orthorhombic ordered TlGaSe0.5Te1.5 (space group Fmm2), +1.5% uniaxial strain along [100]
functional: GGA-PBEsol
longest center-to-vertex distance in the Tl coordination polyhedron: 3.512 Å
strain averaged over the two transverse directions: -0.408 %